| Crystal | Symmetry | Functional | Formation energy from the elements [eV/atom] |
|---|---|---|---|
| SrCaSn2O6 | R3, no. 146 | r²SCAN | -2.45 |